Li6(SO4)2S (No. 5) (element: Li, temperature: 600, vacancies: 2) was studied in PET-MAD, by classical dynamics, where its log₁₀ D*(Li) (value or upper bound, 600 K, 2% Li vacancies, uMLIP MD) equals -5.62 cm²/s, its log₁₀ σ_Li (ionic, 600 K, 2% of Li sites vacant, universal-potential MD, value or upper limit) equals -0.50 S/cm and its Arrhenius activation energy of lithium diffusivity with 2% of lithium sites unoccupied from MD simulations using a foundation potential equals 0.49 eV.